First-principles data

PET-MAD-S 1.6 (machine-learned potential) gives K2GeWF12 [Cmmm, #65] a lowest zone-center optical phonon frequency (negative if imaginary) of -39.01 cm^-1. DFT-PBE gives HfSnSi2O8 [I-4m2, #119] ([100]–[001] shear strain: +1.5%) a lowest zone-center optical phonon frequency (negative if imaginary) of 141.6 cm^-1, an average high-frequency dielectric constant of 3.981 and an orientationally averaged refractive index in the long-wavelength limit of 1.995. r2SCAN+rVV10 predicts that CoPbH3 [Cmcm, #63] has a lowest zone-center optical phonon frequency (negative if imaginary) of -45.61 cm^-1. PET-OMAD-S+D3(BJ) (machine-learned potential) gives Al6Te2Se3S [Cm, #8] a lowest zone-center optical phonon frequency (negative if imaginary) of 44.55 cm^-1. PET-OMat-S (machine-learned potential) gives Ti2AgAl [P4/mmm] a lowest zone-center optical phonon frequency (negative if imaginary) of 109.5 cm^-1. PET-OMat-S (machine-learned potential) gives Ti2SiCN2 [P3m1, #156] a lowest zone-center optical phonon frequency (negative if imaginary) of 86.92 cm^-1. PET-OMat-S (machine-learned potential) predicts that Ni4Al3Sn [Im-3m] has a lowest zone-center optical phonon frequency (negative if imaginary) of 86.36 cm^-1. PW91 predicts that Sr2CP2Cl2 [C2/m, #12] has a lowest zone-center optical phonon frequency (negative if imaginary) of 46.12 cm^-1.